Calculated properties

Calculations on an In atom (with a share of the trapped electrons; neighbours O at 2.14, 2.22, 2.24, 2.24 and 2.26 Å; nearest metal Ga at 3.15 Å; 1.98 Å from the defect) at an O vacancy (charge 0; the missing O was bonded to 3 In and 1 Ga; nearest metals Ga at 1.6 Å, In at 2.0 Å, In at 2.3 Å, In at 2.7 Å and Ga at 3.4 Å) in In-Ga-O in the amorphous phase (In:Ga at. ratio 3:1) with r2SCAN (remark: not checked against measurements; a learned potential made the glass; it may ionize in a larger cell; with the core hole its sign may differ) yield an In 1s binding energy shift in the initial-state approximation, relative to the In mean in the pristine film of 0.29 eV and an In 1s binding energy shift in the initial-state approximation, relative to the same atom without the defect of 0.25 eV.

With ωB97M-V/SMD//B3LYP-D4, we obtain for the transition state in the aqueous cleavage of the Si-O bond of Si(CH3)(OH)2-OSiH3 (a cluster model of a low-k organosilicate) by H3PO4 (no further explicit waters, etchant at 1 mol/L, direct path with no adduct; at this point: Si-O forms, Si-O breaks and H transfer) a Wiberg bond order between the central Si and the leaving O of 0.42, a partial charge on the central Si from IAO population analysis of 1.80 e, an IAO-derived partial atomic charge on the O being displaced of -0.82 e and a Wiberg bond index of the forming Si–O bond of 0.49.

With HSE06, we obtain for Ti on Hf's site next to interstitial H in HfO2 (Pca21) (charge 0, spin 1/2, about C1 symmetry, nucleus: O with 1 Ti at 2.09 Å and 3 Hf at 2.11 to 2.21 Å, 2.09 Å from the atom with the most spin) (remark: the electron may be partly the host's own) a smallest-magnitude principal value of the ¹⁷O hyperfine tensor of -0.67 MHz, a ¹⁷O HFC principal value Aii (second largest in magnitude) of 3.74 MHz, a ¹⁷O A-tensor eigenvalue of largest magnitude of 4.55 MHz and a core-polarization contribution to the ¹⁷O isotropic hyperfine coupling constant of -0.38 MHz.

Calculations on Pca2₁ HfO2 with 3.12% Y on cation sites and 1.56% H on anion sites (σ = 0, Hf31YO63H SQS (one configuration), homogeneous P reversal through P4_2/nmc) with PBEsol (remark: not checked against measurements) yield a ΔEsw (switching barrier) of 73.6 meV per formula unit, a relative energy of the reversed state (initial state = 0, dopants not redistributed) of 6.5 meV per formula unit and a spontaneous polarization Ps (half the switched charge along c) of 52.4 μC cm⁻².

Calculations on the reaction SiH3(g) + H* → SiH4(g) (abstraction by a radical) at a surface Ge atom on H-covered Ge(001)-2×1 (periodic surface cell, 2.56 nm²) with HSE06-D3(BJ)//r²SCAN+rVV10 with a CCSD(T) cluster correction (remark: r2SCAN+rVV10 missed its lab check on barriers; no saddle was found) yield an overall activation energy, largest rise from any state to a later one, with desorption included of 0.30 eV.

Calculations on the etch step (*Si)GeH2Cl + H2O(g) → *SiH + GeH2Cl(OH)(g) (H2O breaking the last Ge-Si back bond) on Si(111) surface with each topmost Si atom bonded to one H atom (supercell cross-section 1.15 nm²) with r²SCAN+rVV10 yield a Ge-O distance at the transition state (a bond that the reaction forms) of 1.94 Å, a Si-H distance at the transition state (a bond that the reaction forms) of 2.06 Å, an oxygen–hydrogen separation in the transition state for the bond that breaks of 1.08 angstrom, a germanium–silicon separation in the transition state for the bond that breaks of 3.09 angstrom and a lower bound on the magnitude of the TS imaginary frequency of 240 cm^-1.

Calculations on a zero-bias MIM junction of FE ZrO2(001) (Pca2_1) with Au(111) on both sides (film of 8 cation planes, cubic close-packed Au strained in-plane to the film, abrupt interfaces and a single domain, polarization relative to the centrosymmetric cubic fluorite structure, plane 1 at the interface P points away from) with r²SCAN+rVV10 (remark: not checked against measurements; an electrode reconstructed) yield a mean cation Bader charge q_Bader in cation plane 1 of 2.62 e, a mean cation Bader charge q_Bader in cation plane 2 of 2.67 e, a mean cation Bader charge q_Bader in cation plane 3 of 2.69 e, a mean cation Bader charge q_Bader in cation plane 4 of 2.69 e, a mean cation Bader charge q_Bader in cation plane 5 of 2.69 e and a mean cation Bader charge q_Bader in cation plane 6 of 2.69 e.

Calculations on a Sn_i center in BN (F-43m) (most stable configuration on the diffusion path) with HSE06 (remark: a rival form or path lies close; not checked against measurements) yield a trace of the relaxation volume tensor for q = +2, EF at the VBM of 26.4 Å^3 and a trace of the relaxation volume tensor for q = +2, EF at the CBM of 27.5 Å^3.

Calculations on the band of the Mo-S stretch of SH bonded to Mo (mixed with the Mo-Cl stretch of Cl bonded to Mo; one mode per cell) at the reacting site after the step O-MoCl4* + H2S → O-MoCl3(SH)* + HCl (earlier: MoCl5 binds at O-H and loses Cl as HCl) on low-cristobalite SiO2(101) (single-silanol coverage: 4.9 nm⁻²) (supercell cross-section 1.6 nm²) with r²SCAN+rVV10 (remark: the product may have lower forms) yield a mean length of the bonds involved in the stretch of 2.282 angstrom, an interatomic force constant along the bond axis, from the Cartesian Hessian of 13.6 eV/Å² and a contribution of the assigned motion to the band of 45 %.

With r²SCAN with a full core hole, we obtain for an O atom (of a hydroxyl; neighbours Ga at 1.88 Å (which has 4 O), In at 2.15 Å (6 O); H at 0.988 Å; 0.99 Å from the defect) at interstitial H (charge +1; as a hydroxyl; nearest metals Ga at 2.4 Å, In at 2.5 Å, Ga at 2.5 Å, Ga at 2.8 Å and Ga at 3.0 Å) in amorphous oxide with a metal composition of In:Ga:Zn = 2:3:1 (remark: such values missed their lab check; a learned potential made the glass; includes a lasting rearrangement of the glass) an O K-edge XAS onset shift vs. the same atom in the defect-free structure of 1.83 eV and a change in oxygen K-edge X-ray absorption centroid energy from that of the same atom without the defect of 0.82 eV.

With B3LYP-D4/C-PCM, we obtain for Si-Si scission by HF(aq) (Si model cluster: SiH2(SiH3)-SiH3) (plus 2 explicit H2O, etchant conc. 1 M, proceeding associatively) (remark: this method missed its lab check) a Gibbs energy change at 25 °C on going from the structure at the foot of the ωB97M-V barrier to the one at its top of 145.2 kJ mol⁻¹.

Calculations on F* on Si-terminated Mo3Si(110) (F coverage 4.4 atoms/nm² (3 per cell), most weakly bound adatom at its most stable site, the rest staying adsorbed) with rev-vdW-DF2 yield a maximum host-atom displacement induced by all F atoms in the cell of 0.16 angstrom and a total strain energy of the substrate in the simulation cell, arising from all its F atoms of 0.37 eV.

Calculations on SiH2Cl2 adsorbed on Ru/Si-terminated CsCl-type RuSi(110) precovered with 16.5 Ru per nm² (cell cross-section 0.97 nm^2) with optB88-vdW//rev-vdW-DF2 (remark: the same calculation in rev-vdW-DF2 missed its lab check on clean surfaces; the program warned about an electronic state; an adsorbed state may be short-lived; it may split as it lands; it binds differently on the clean surface) yield a shift in adsorption energy vs. the clean surface (positive if weaker) of 0.74 eV.

Calculations on a Ru atom (bonded to 3 Ti of the surface) of reacted RuO4 (split into Ru (on Ti) and 4 × O (on Ti)) on bare TiN(111), ending in Ti (surface coverage 1.08 nm⁻²) with r²SCAN ΔSCF on r²SCAN+rVV10 geometries (remark: its lab check passed, but had no case like this; its calibration, in a metal, may not carry over; other products may be lower; less sure for a transition metal in a compound) yield a Ru 3d5/2 binding energy (referenced to the Fermi level, calibrated to one measured line) of 278.83 eV.

Calculations on an O atom (bonded to C, and to 2 W of the surface; one of 2 alike) of intact adsorbed W(CO)6 on pristine W(110) (surface coverage 0.88 nm⁻²) with RPBE ΔSCF on r²SCAN+rVV10 geometries (remark: its lab check passed, but had no case like this; partly dissociated, with a bond stretched by over 18%; at best metastable, as a reacted form is lower) yield an O 1s binding energy (referenced to the Fermi level, calibrated to one measured line) of 531.29 eV.

With transition-state theory on rev-vdW-DF2//r²SCAN+rVV10, we obtain for the reaction AsH2* + H* → AsH* + H2(g) (elimination from an adsorbed fragment; the group's H leaves with the other site's H) at two bonded surface atoms (Ge-AsH2 and Ge-H) on otherwise hydrogen-terminated Si(110) surface (slab area 1.25 nm² per cell) (remark: not checked against measurements; its electronic state is in doubt) a log₁₀(k/s⁻¹) for barrier crossing at 400 °C of 2.5, a log₁₀(k/s⁻¹) for barrier crossing at 600 °C of 5.2, a log₁₀(k/s⁻¹) for barrier crossing at 800 °C of 6.9 and a log₁₀(k/s⁻¹) for barrier crossing at 1000 °C of 8.0.

With optB88-vdW//rev-vdW-DF2, we obtain for the dissociation (CH3)2NNH2* → CH3N(CH2)NH2* + H* on the Mo(110) surface precovered with 1.1 toluene molecules per nm² (cell cross-section 1.75 nm^2) (remark: the same calculation in rev-vdW-DF2 missed its lab check on clean surfaces' barriers; any barrier to entering the layer is left out) an ETS relative to the gas-phase reactant of -1.05 eV.

With PBEsol, we obtain for layered hexagonal (held flat) Zn0.67Mg0.33O with La on 4.17% of the cation sites and compensating vacancies on 2.08% of the cation sites (stress-free, one quasi-random Zn29Mg16La2O48 cell) (remark: not checked against measurements) an energy referenced to the wurtzite polymorph of 44.5 meV per formula unit.

Calculations on the V_N–Mn_Ga pair in GaN (charge +1, spin 2, about Cs symmetry, nucleus: Ga with 3 N at 1.93 to 1.95 Å, 3.26 Å from the atom with the most spin, mean of 2 alike) with DD-PBE0 on HSE06 geometries (remark: the isotropic part lacks core polarization) yield a Fermi contact term for ⁶⁹Ga of 15.3 MHz and a ⁶⁹Ga anisotropic hyperfine parameter b (A∥ = a + 2b) of 1.39 MHz.

With HSE06 ΔSCF, we obtain for an O atom (bonded to 4 Zr at 2.13 to 2.27 Å; 2.3 Å from the defect's centre; 4.2 Å into the amorphous ZrO2 from the interface) at an O vacancy (charge 0; 5.5 Å into the amorphous ZrO2 from the interface) in a stack of amorphous ZrO2 on an amorphous Al2O3 substrate (remark: atoms' shifts narrowly missed their lab check; one small model of the interface) a ΔBE(O 1s) vs. the interior mean of defect-free amorphous ZrO2 of 0.20 eV.

Calculations on the gas-phase abstraction Si(CH3)3(N(CH3)2) + CF3 → Si(CH2)(CH3)2(N(CH3)2) + CHF3 with PBE0-D3(BJ)//ωB97X-D3(BJ) yield a heat of reaction ΔH at 298 K of -15.1 kJ mol⁻¹.

Calculations on the reaction CH3OH* → CH3O* + H* on Rh(211) precovered with 5.6 Cl per nm² (1.07 nm² cell) with r²SCAN+rVV10//rev-vdW-DF2 (remark: the same calculation in rev-vdW-DF2 missed its lab check on clean surfaces' barriers; the slab's lower magnetic state isn't used) yield a barrier height from the adsorbed reactant to the transition state of 1.01 eV, a reverse barrier referenced to the products adsorbed separately of 0.67 eV and a change in transition-state energy from the clean surface, with both energies relative to the gas of 0.52 eV.

With DD-r²SCAN, we obtain for F on O's site in Si2N2O (Cmc21) (net spin 0 μB at charge +1 and 1 μB at charge 0) (remark: one charge is never the lowest (negative U); such values missed their lab check) a Franck–Condon relaxation energy in charge state +1 after a vertical transition from charge state 0 of 2.70 eV.

Calculations on the reaction AlCl3* → AlCl2* + Cl* on Al-terminated RuAl(100) precovered with 5.6 Cl per nm² (cell cross-section 1.07 nm^2) with harmonic transition-state theory on r²SCAN+rVV10//rev-vdW-DF2 (remark: the same calculation in rev-vdW-DF2 missed its lab check on clean surfaces' barriers; the saddle has no imaginary mode on a rigid slab; the search may have missed a lower arrangement of the layer; may be too fast, as any rise to the separated fragments isn't counted) yield a 200 °C forward rate constant, log10(k/s⁻¹) of 6.1, a 300 °C forward rate constant, log10(k/s⁻¹) of 7.3 and a 400 °C forward rate constant, log10(k/s⁻¹) of 8.2.